Calculated properties

crystal  space group  functional  net moment with spins free to turn [μB per formula unit]
antiperovskite Mn4N  Pm-3m  r2SCAN, by a search for non-collinear orders  0.00